First-principles data

Compound & Space group & Case & Theory & Remark & Result \\
\hline
amorphous In-Zn mixed oxide with a molar In-to-Zn ratio of 5:1 & - & O atom (bonded to 4 In; 2.86 Å from the defect) at an O vacancy holding two H (charge 0; as two H on metals; the missing O was bonded to 2 In and 1 Zn; nearest metals Zn at 2.0 Å, In at 2.2 Å, In at 2.5 Å, Zn at 2.7 Å and In at 3.5 Å) & HSE06 on r2SCAN geometries & such values missed their lab check; a learned potential made the glass; includes a lasting rearrangement of the glass & oxygen-17 quadrupolar coupling C_Q 4.82 MHz \\
surface reaction of adsorbed Zr(C2H5)F3 with adsorbed H, giving adsorbed ZrF3 and C2H6, on the Al-terminated (110) face of D0₂₃-type ZrAl3 & - & - & RPBE//rev-vdW-DF2 & the saddle is only one stage's, and another may be higher; DFT didn't follow the whole path & activation energy relative to the separately adsorbed reactants 0.56 eV \\
α-cristobalite SiO2(101) with 4.9 single silanols per nm² & - & reaction La-O-H* + LaCp3 → La-O-La(C5H5)2* + CpH (next cycle's ligand exchange; following O-H* + LaCp3 → O-La(C5H5)2* + CpH and then O-La(C5H5)2* + H2O → O-La(C5H5)(OH)* + CpH and then O-La(C5H5)(OH)* + H2O → O-La(OH)2* + CpH; the grafted La is bonded to two O and two OH of the surface), 1.63 nm² cell & r2SCAN+rVV10 & this method missed its lab check on barriers; a higher saddle may lie on the way; the reference surface relaxed to a lower form; the starting fragment isn't quite the equation's & transition-state energy above the adsorbed reactants 0.95 eV; energy of the transition state with respect to the infinitely separated reactants -0.77 eV; activation barrier for the reverse reaction, starting from the adsorbed products 0.53 eV \\
V2N & P-31m & Cr migration by the interstitial mechanism & RPBE on r2SCAN geometries & not checked against measurements & migration energy in the (001) plane 1.18 eV; migration barrier in all three dimensions 1.41 eV; solution energy at the highest saddle point, relative to bulk Cr 5.57 eV \\
SiH2Cl2 adsorbed on hydroxyl-terminated MgO(111) with 13.1 bridging OH groups per nm² & - & molecular adsorbate, areal density 1.09 nm⁻² & HSE06-D3//r2SCAN+rVV10 & not checked against measurements; at best metastable, as a reacted form is lower in r2SCAN+rVV10; a bond of the surface opens & adsorbate binding energy E_b (more negative = stronger binding) -1.14 eV \\
HCl-mediated splitting of the Sc–O bond in the Sc(OH)2(H2O)-OSi(OH)3 cluster model of scandium silicate in aqueous media & - & with 3 extra explicit solvent waters and 1 molar etchant (already assembled), an alternative to the lowest-lying pathway found, new ligand first attaches to the metal center & LC-ωPBE-D3(BJ)/SMD//B3LYP-D4 & this method missed its lab check; the metal has fewer neighbors than in many solids, so may react far more easily than its film; the metal may hold too few waters; ωB97M-V's barriers on metals are below measured ones; forms with a further bridge, which can be much lower, were left out & free energy of activation ΔG_act (25 °C, max. rise from reactants or any prior minimum) 61.2 kJ/mol \\
atomic H adsorbed on Al/Cu-terminated η2-CuAl(001) (axes b < c < a) & - & - & rev-vdW-DF2 & - & minimum adsorbate–surface H–Al distance 1.60 angstrom \\
HCOOH* → HCOO* + H* on Ir(111) precovered with 2.9 PF3/nm² & - & slab area 1.03 × 10⁻¹⁴ cm² per cell & r2SCAN+rVV10//rev-vdW-DF2 & the same calculation in rev-vdW-DF2 missed its lab check on clean surfaces' barriers; any barrier to entering the layer is left out & transition-state energy relative to the gas-phase reactant -0.56 eV \\
Mo-for-Si substitution at the (113) twin interface in TiSi2 with the C54 structure & - & A = 0.72 nm² per solute, unit cell set with c > b > a & GGA-PBEsol & not checked against measurements; the fracture surfaces are metastable; may depend strongly on the coverage & solute-induced change in the work of separation per solute atom in the Rice-Wang model, lowest-energy site on either fracture surface (negative = embrittling) 0.90 eV \\
gas-phase dissociative ionization e⁻ + As(NHMe)3 → As(NHMe)2⁺ + NHMe + 2 e⁻ & - & - & r2SCAN-D4//ωB97X-D3(BJ) & not checked against measurements & thermochemical onset at 0 K 8.38 eV \\
reaction Al(CH3)3I* + Cu* → Al(CH3)2I* + Cu(CH3)* on Al/Cu-terminated θ-CuAl2(101) & - & - & rev-vdW-DF2 & this method puts whole depositions too far uphill; an adsorbate has partly split & reaction energy with each species adsorbed separately -0.29 eV \\
ZnO with 2.08% cation-site Sn doping compensated by 2.08% cation-site vacancies in the layered-hexagonal (h-BN-type) phase, layers held planar & - & unstressed, disorder represented by a single Zn46SnO48 quasirandom cell & GGA-PBEsol & not checked against measurements & cell length a 3.410 angstrom; c lattice parameter 4.511 angstrom \\
HN(CH3)2 on the Al-terminated (10-11) surface of Ni2Al3 & - & - & detailed balance with unit sticking on rev-vdW-DF2 & this method missed its lab check on binding energies & log10 of the thermal desorption rate constant k_des in s⁻¹ at 200 °C 3.7; log10 of the thermal desorption rate constant k_des in s⁻¹ at 300 °C 5.9; log10 of the thermal desorption rate constant k_des in s⁻¹ at 400 °C 7.5 \\
reaction SiH4* + Cl* → SiH3* + HCl* on Si-terminated TaSi2(10-12) precovered with 9.2 Cl per nm² & - & slab area 1.53 × 10⁻¹⁴ cm² per cell & r2SCAN+rVV10//rev-vdW-DF2 & the same calculation in rev-vdW-DF2 missed its lab check on clean surfaces' barriers; the surface itself rearranges; the layer rearranges into a higher form than its reference, and a lower one may exist; the layer has a lower arrangement that the search missed; the barrier may be too high, as the path starts above the reactants' lowest state; may include a further rebuilding of the surface; the layer is metastable; only an estimate, as no saddle converged & activation barrier for the back reaction starting from separately adsorbed products 2.93 eV \\
amorphous Ga-Zn mixed oxide with a molar Ga-to-Zn ratio of 5:1 & - & O atom (neighbours Ga at 1.82 Å (which has 4 O), Ga at 1.94 Å (4 O), Ga at 1.94 Å (5 O); H at 2.29 Å; 2.29 Å from the defect) at an O vacancy with one H 2.2 Å away (charge -1; as H on metal; the missing O was bonded to 2 Ga and 1 Zn; the metals nearest to the vacant site are Ga at 1.4 Å, Ga at 1.6 Å, Zn at 2.4 Å, Ga at 2.7 Å and Zn at 3.1 Å) & r²SCAN & such values missed their lab check; a learned potential made the glass; metals trap two of the electrons & oxygen-17 quadrupolar coupling C_Q 5.45 MHz; η_Q 0.38 \\
amorphous In-Ga mixed oxide with a molar In-to-Ga ratio of 2:1 & - & In atom (bonded to 5 O at 2.07 to 2.25 Å), melt-quench model no. 4, without defects & r2SCAN with semicore states & such values missed their lab check, which had only other elements; a learned potential made the glass & ¹¹⁵In quadrupolar coupling constant C_Q -298 MHz \\
1T-HfS2 & P-3m1 & K on Hf's site, in the growth that favours it most, with chemical potentials relative to the elements of -2.61 eV for K and -5.1 eV for Hf & r2SCAN+rVV10 with HSE06 band edges & a lower state may be missing; not converged with the cell's size; not checked against measurements & defect formation energy at the valence band maximum (q = -2) 5.70 eV \\
m-ZrO2 & - & complex formed by Ge substituting for Zr and Sc substituting for Zr, charge 0, spin 1/2, about C1 symmetry, nucleus: Sc with 6 O at 2.05 to 2.28 Å, part of the defect, 2.85 Å from the atom with the most spin & DD-PBE0 on HSE06 geometries & a lower, rearranged state exists & site spin magnetisation (Voronoi-cell integration) 0.003 electrons \\
a single S adatom on Mg(0001) & - & - & r2SCAN+rVV10 & - & nearest-neighbor Mg distance at the saddle point of the minimum-barrier hop 2.38 angstrom; adatom z coordinate at the saddle point of the easiest hop, with the clean surface's topmost atom at z = 0 1.42 angstrom; abs(m_s) of the adatom from Hirshfeld partitioning, saddle point of the lowest-barrier hop 0.00 Bohr magnetons \\
bare Al(111) slab & - & O atom (in CO; bonded to C; O-C 1.21 Å) of the adsorbed product of the step Co(C5H5)(CO)* → Co(C5H5)* + CO* (earlier: CoCp(CO)2 dissociates at its bond to CO), at a coverage of 0.91/nm² & r2SCAN+rVV10 & the product may have lower forms & vertical position with respect to the top non-H surface atom prior to adsorption 2.6 angstrom \\
amorphous In-Zn mixed oxide with a molar In-to-Zn ratio of 2:1 & - & In atom (bonded to 5 O at 2.13 to 2.28 Å), melt-quench model no. 6, without defects & LAK on r2SCAN geometries & such values missed their lab check, which had only other elements; a learned potential made the glass & ¹¹⁵In quadrupolar coupling constant C_Q 110 MHz \\
In-Ga-Zn oxide (amorphous, 10:1:1 metal atomic ratio) & - & H atom (neighbours In at 1.85 Å (which has 4 O), Zn at 1.87 Å (4 O), In at 2.34 Å (3 O); nearest O at 2.42 and 2.47 Å) at an O vacancy with one H 3.6 Å away (charge -1; as H on metal; the missing O was bonded to 3 In and 1 Zn; the metals nearest to the vacant site are In at 1.7 Å, In at 2.0 Å, In at 2.3 Å, In at 3.5 Å and In at 3.9 Å) & r²SCAN & such values missed their lab check, which had only other elements; a learned potential made the glass; it may ionize in a larger cell; metals trap two of the electrons, and in HSE06 such forms are almost never as stable as charge +1 & ²H quadrupolar coupling constant (C_Q) -0.036 MHz; η_Q 0.87 \\
clean InAs(110) surface & - & reaction Sb(CH3)3(g) → Sb(CH3)2* + CH3* (dissociative adsorption; Sb(CH3)2 goes to the As atom and CH3 to the In atom) at two bonded surface atoms (bare In and bare As), slab model with a 1.57 nm² lateral cell & r2SCAN+rVV10 & - & R(Sb-As) in the transition-state geometry, new bond 3.04 angstrom; R(C-In) in the transition-state geometry, new bond 2.31 angstrom; transition-state interatomic distance of the Sb–C bond broken in the reaction 2.93 angstrom; ν_i(TS), lower bound 184 cm^-1 \\
bond-breaking step CH3CH2I* → CH3CHI* + H* on bromine-precovered molybdenum (110), 5.3 Br nm⁻² & - & slab area 1.12 × 10⁻¹⁴ cm² per cell & harmonic transition-state theory on rev-vdW-DF2 & this method missed its lab check on clean surfaces' barriers; the layer rearranges into a higher form than its reference, and a lower one may exist; the path may rise further; only an estimate, as no saddle converged; further bonds break past the saddle & log10 of the forward rate constant in s⁻¹ at 200 °C -8.6; log10 of the forward rate constant in s⁻¹ at 300 °C -4.7; log10 of the forward rate constant in s⁻¹ at 400 °C -2.0 \\